{"formula": "amorphous InGaZnO4 of low density (4.75 g/cm³)", "case": "O atom (bonded to 2 In and 1 Ga; to 3 In and 1 Ga without the defect; 3.30 Å from the defect) at an O vacancy holding two H (charge +2; as one H on metal and a hydroxyl; the missing O was bonded to 2 In, 1 Ga and 1 Zn; nearest metals Zn at 2.0 Å, Ga at 2.1 Å, In at 2.6 Å, In at 2.7 Å and Ga at 3.3 Å)", "xc": "r2SCAN", "remark": "not checked against measurements; a learned potential made the glass; without the cell's charged background, about 0.2 eV higher per unit of positive charge; with the core hole its sign may differ", "initial-state O 1s binding-energy shift (relative to its element's mean in the defect-free film) [eV]": -0.18, "initial-state O 1s binding-energy shift (relative to the same atom without the defect) [eV]": 0.07}